Computed values

[BEEF-vdW on rev-vdW-DF2 geometries] unmodified gold (111), ordered monolayer of the alcohol C4H10O (R-OH → RO* + ½ H2, R = butyl), grafting density 4.58 molecules/nm², 1 per simulation cell (remark: this kind of calculation missed its lab check; such changes were mostly too negative; without the herringbone reconstruction): change in work function on coating = -0.69 eV
[binary-encounter-Bethe (BEB) theory on G0W0 levels//ωB97X-D3(BJ)] gaseous HfH2Cl2, name: dichlorodihydridohafnium (remark: not checked against measurements): peak total electron-impact ionization cross section = 11.9 Å², electron energy at the peak of the ionization cross section = 67 eV
[HSE06-D3(BJ)//r2SCAN+rVV10] amorphous SiO2 surface with 4.1 OH nm⁻², etch step (*O)2SiF2 + HF(g) + NH3(g) → (*O)SiF3 + *OH + NH3(g) (HF breaking the Si-O back bond, with NH3 as the proton's relay; once the site has reacted with 1 HF), four-coordinate silicon site, initial bond distances 1.57 and 1.57 Å to fluorine, 1.61 and 1.61 Å to oxygen, 1.45 nm² cell (remark: r2SCAN+rVV10 missed its lab check on barriers; a better way to the gas may need less; one patch of a glass that a learned potential made; one site of one small amorphous model; the surface is metastable, as it has a lower form): overall barrier (largest rise from any state to a later one, desorption included) = 1.25 eV
[HSE06] monoclinic gallium(III) oxide, Zr–Ca complex (Zr(Ga)–Ca(Ga)), charge +1, spin 1/2, on the Ga site with 6 O at a mean 2.00 Å and the Ga site with 6 O at a mean 2.00 Å, about C1 symmetry, nucleus: Ca with 6 O at 2.15 to 2.31 Å, part of the defect, 2.29 Å from the atom with the most spin (remark: the isotropic part lacks core polarization): principal ⁴³Ca hyperfine value (smallest in size) = 1.51 MHz, principal ⁴³Ca hyperfine value (middle in size) = 2.74 MHz, principal ⁴³Ca hyperfine value (largest in size) = 2.79 MHz